DFT results

Within HSE06 hybrid DFT, substitutional Tl on the Cd site (TlCd) in Bi₂CdK₂Rb₂ in No. 166 (site fraction 1/4) (remark: doubtful: it includes the strain energy of another functional's geometry) is found to have a ΔE_sub of 0.99 eV.